First-principles data

Compound  Space group  Theory  Remark  Formation energy [eV per atom]
orthorhombic Hf3CN2  Cmmm  DFT-PBE  -  -1.5
BiBa2NbO6  P4/mmm  SevenNet-l3i5 (machine-learned potential)  -  -2.3
rhombohedral Ag2Cu3  R-3m  DFT-r2SCAN  doubtful: it includes the strain energy of another functional's geometry  0.1
LuRhCo  Imma  PET-OMat-S (machine-learned potential)  -  -0.6